DFT results

When one impact of a neutral 5 eV O atom on rearranged form of amorphous Si3N4 with F and NH (incident along the normal, on a line that passes 1.77 Å from H 0.7 Å above the top and 1.30 Å from N at the top, slab at 0 K, depths below the host's highest atom, negative above it) is calculated with r2SCAN molecular dynamics (remark: one trajectory, not a mean; a learned potential made the glass), the distance from the projectile to the nearest atom at 44.6 fs is 1.45 Å, the distance from the projectile to the nearest atom at 60.2 fs is 1.55 Å, the distance from the projectile to the nearest atom at 86.2 fs is 1.66 Å, the distance from the projectile to the nearest atom at 125.1 fs is 1.54 Å, the distance from the projectile to the nearest atom at 190.5 fs is 1.44 Å and the distance from the projectile to the nearest atom at 231.2 fs is 1.63 Å. When one impact of a neutral 8 eV He atom on pristine W(100) (incident along the normal, on a line that passes 1.87 Å from W at the top and 0.60 Å from W 1.5 Å below the top, slab at 0 K, depths below the host's highest atom, negative above it) is calculated with r2SCAN molecular dynamics (remark: one trajectory, not a mean), the distance from the projectile to the nearest atom at 0.7 fs is 3.51 Å, the distance from the projectile to the nearest atom at 4 fs is 2.98 Å, the distance from the projectile to the nearest atom at 7.4 fs is 2.51 Å, the distance from the projectile to the nearest atom at 10.9 fs is 2.13 Å, the distance from the projectile to the nearest atom at 14.8 fs is 1.89 Å and the distance from the projectile to the nearest atom at 20.7 fs is 1.43 Å. We ran r2SCAN molecular dynamics on one impact of a neutral 25 eV Kr atom on Si(100)-(2×1) with Br-saturated dimers (1 Br on each dimer Si) (incident along the normal, on a line that passes 0.93 Å from Br 2.1 Å above the top and 0.70 Å from Si at the top, slab at 0 K, depths below the host's highest atom, negative above it) (remark: one trajectory, not a mean) and found that its distance from the projectile to the nearest atom at 1.3 fs is 4.01 Å, its distance from the projectile to the nearest atom at 9.8 fs is 3.38 Å, its distance from the projectile to the nearest atom at 18.4 fs is 2.77 Å, its distance from the projectile to the nearest atom at 27.3 fs is 2.20 Å, its distance from the projectile to the nearest atom at 37.7 fs is 1.87 Å and its distance from the projectile to the nearest atom at 53.6 fs is 2.55 Å. When one impact of a neutral 35 eV Ar atom on TiN(100) surface without adsorbates (incident along the normal, aimed at a point 0.1 Å from the middle of the widest gap between the top atoms, on a line that passes 1.40 Å from N at the top and 1.58 Å from N at the top, slab at 0 K, depths below the host's highest atom, negative above it) is calculated with r2SCAN molecular dynamics (remark: one trajectory, not a mean), the distance from the projectile to the nearest atom at 29.8 fs is 1.73 Å, the distance from the projectile to the nearest atom at 52.6 fs is 2.51 Å, the distance from the projectile to the nearest atom at 117.1 fs is 2.43 Å, the distance from the projectile to the nearest atom at 147.1 fs is 2.68 Å, the distance from the projectile to the nearest atom at 170.1 fs is 3.25 Å and the distance from the projectile to the nearest atom at 192.6 fs is 4.28 Å. When one impact of a neutral 25 eV F atom on adsorbate-free monoclinic HfO2(-111) (incident along the normal, aimed at a point 0.1 Å from the highest Hf atom, on a line that passes 1.69 Å from O at the top and 0.10 Å from Hf 0.9 Å below the top, slab at 0 K, depths below the host's highest atom, negative above it) is calculated with r2SCAN molecular dynamics (remark: the pseudopotentials make the closest collision's repulsion too high; one trajectory, not a mean), the distance from the projectile to the nearest atom at 0.6 fs is 3.50 Å, the distance from the projectile to the nearest atom at 4.5 fs is 2.96 Å, the distance from the projectile to the nearest atom at 8.4 fs is 2.47 Å, the distance from the projectile to the nearest atom at 12.3 fs is 2.05 Å, the distance from the projectile to the nearest atom at 16.2 fs is 1.45 Å and the distance from the projectile to the nearest atom at 19.2 fs is 1.23 Å. We ran r2SCAN molecular dynamics on one impact of a neutral 25 eV Ar atom on rearranged amorphous Al2O3 with F (incident along the normal, aimed at a point 0.1 Å from the highest atom, which is F, on a line that passes 0.07 Å from F 1.3 Å above the top and 0.98 Å from Al at the top, slab at 0 K, depths below the host's highest atom, negative above it) (remark: one trajectory, not a mean; a learned potential made the glass) and found that its distance from the projectile to the nearest atom at 1.2 fs is 3.22 Å, its distance from the projectile to the nearest atom at 7.1 fs is 2.57 Å, its distance from the projectile to the nearest atom at 13 fs is 1.95 Å, its distance from the projectile to the nearest atom at 20.5 fs is 1.54 Å, its distance from the projectile to the nearest atom at 39.8 fs is 2.90 Å and its distance from the projectile to the nearest atom at 67 fs is 2.70 Å. We ran r2SCAN molecular dynamics on one impact of a neutral 25 eV Xe atom on amorphous SiO2 grafted with 4.1 Si-CH3 per nm² (incident along the normal, aimed at a point 0.1 Å from the highest Si atom, on a line that passes 1.28 Å from H 1.7 Å above the top and 1.40 Å from C 0.8 Å above the top, slab at 0 K, depths below the host's highest atom, negative above it) (remark: one trajectory, not a mean; a learned potential made the glass) and found that its distance from the projectile to the nearest atom at 1.3 fs is 3.35 Å, its distance from the projectile to the nearest atom at 11.8 fs is 2.79 Å, its distance from the projectile to the nearest atom at 22.3 fs is 2.35 Å, its distance from the projectile to the nearest atom at 32.8 fs is 2.33 Å, its distance from the projectile to the nearest atom at 44.8 fs is 2.38 Å and its distance from the projectile to the nearest atom at 56.8 fs is 2.16 Å. When one impact of a neutral 25 eV Ne atom on pristine Cu(111) (incident along the normal, on a line that passes 0.71 Å from Cu at the top and 1.90 Å from Cu at the top, slab at 0 K, depths below the host's highest atom, negative above it) is calculated with r2SCAN molecular dynamics (remark: the pseudopotentials make the closest collision's repulsion too low; one trajectory, not a mean), the distance from the projectile to the nearest atom at 28.4 fs is 1.58 Å, the distance from the projectile to the nearest atom at 36.7 fs is 1.79 Å, the distance from the projectile to the nearest atom at 44.2 fs is 2.23 Å, the distance from the projectile to the nearest atom at 51.3 fs is 2.55 Å, the distance from the projectile to the nearest atom at 65 fs is 3.25 Å and the distance from the projectile to the nearest atom at 71.9 fs is 3.73 Å. When one impact of a neutral 35 eV Ar atom on MgO(100) surface without adsorbates (incident along the normal, aimed at a point 0.1 Å from the middle of the widest gap between the top atoms, on a line that passes 1.40 Å from O at the top and 1.45 Å from Mg at the top, slab at 0 K, depths below the host's highest atom, negative above it) is calculated with r2SCAN molecular dynamics (remark: one trajectory, not a mean), the distance from the projectile to the nearest atom at 30.1 fs is 1.79 Å, the distance from the projectile to the nearest atom at 44.3 fs is 2.36 Å, the distance from the projectile to the nearest atom at 125 fs is 1.93 Å, the distance from the projectile to the nearest atom at 152.3 fs is 2.55 Å, the distance from the projectile to the nearest atom at 186 fs is 3.48 Å and the distance from the projectile to the nearest atom at 207.9 fs is 4.10 Å.